First-principles data

According to HSEsol, rhombohedral potassium bismuth oxide KBiO3 [R-3] has a net magnetic moment μ of 0.0 μ_B/atom.

According to r²SCAN, tetragonal palladium sulfide Pd4S [P-421c] has a net magnetic moment μ of 0.0 μ_B/atom.

According to r²SCAN, MnCo10Al9 [P21/m] (remark: the magnetic order is undecided) has a net magnetic moment μ of 0.0 μ_B/atom.

According to r2SCAN+rVV10, Zr7Se8S6 [P-3] has a net magnetic moment μ of 0.0 μ_B/atom.

According to r2SCAN+rVV10, zincblende MgTe has a net magnetic moment μ of 0.0 μ_B/atom.

According to r²SCAN, BaCa(O2)2 [Pca21] has a net magnetic moment μ of 0.0 μ_B/atom.

According to r2SCAN+rVV10, triclinic PuO2(SO4) [P-1] (remark: the magnetic order is undecided) has a net magnetic moment μ of 0.2 μ_B/atom.

According to r2SCAN+U, Li16Ni4CrO4(PO4)7 [P1] (remark: the magnetic order is undecided) has a net magnetic moment μ of 0.1 μ_B/atom.